{"formula": "Zr3TaZn8", "sg": "R3m", "xc": "r2SCAN meta-GGA", "ΔEf [eV atom⁻¹]": -0.29}
{"formula": "Ti2MoMn", "sg": "P4/mmm", "xc": "r2SCAN meta-GGA", "ΔEf [eV atom⁻¹]": -0.09}
{"formula": "K₄LiPu₃O₁₂", "sg": "P1", "xc": "r2SCAN+U", "ΔEf [eV atom⁻¹]": -2.45}
{"formula": "Y₃IrPtAgIn₃", "sg": "P6̄", "xc": "r2SCAN meta-GGA", "ΔEf [eV atom⁻¹]": -0.82}
{"formula": "BiPdS", "sg": "P213", "xc": "r2SCAN meta-GGA", "ΔEf [eV atom⁻¹]": -0.40}
{"formula": "PbMn3(CO3)4", "sg": "R32", "xc": "r2SCAN+U", "ΔEf [eV atom⁻¹]": -1.77}
{"formula": "C₁₂H₉BrN₄O", "sg": "P1̄", "xc": "r2SCAN+rVV10", "ΔEf [eV atom⁻¹]": -0.01}
{"formula": "TaMo₅", "sg": "P4/mmm", "xc": "r2SCAN meta-GGA", "ΔEf [eV atom⁻¹]": -0.09}
{"formula": "Na₃CePu₂Se₆", "sg": "C2/m", "xc": "r2SCAN+rVV10", "ΔEf [eV atom⁻¹]": -1.83}
{"formula": "LaScMg₂", "sg": "P4/mmm", "xc": "r2SCAN meta-GGA", "ΔEf [eV atom⁻¹]": -0.06}
{"formula": "Ni₁₂GaB₅", "sg": "Immm", "xc": "r2SCAN meta-GGA", "ΔEf [eV atom⁻¹]": -0.27}
{"formula": "AgRhS₂", "sg": "R3m", "xc": "r2SCAN meta-GGA", "ΔEf [eV atom⁻¹]": -0.43}